DFT results

AM05 predicts that MgBaSF₂ [P4mm] has a me* of 0.45 m_e.
DFT (r2SCAN) gives Nb₃HfN₄ [I4/mmm] a heat of formation of -1.31 eV per atom.